First-principles data

Ta2Li (P21/m, No. 11), with the lattice vectors of Ta2Cu by LDA => DOS within ~0.2 eV of E_F 0.994 states/eV per atom